Task: estimate the DFT (LDA) result for ZnCdTe2 (P-4m2, No. 115).
Answer: E_mix (ref. CdTe and ZnTe, both F-43m) 10.57 meV per atom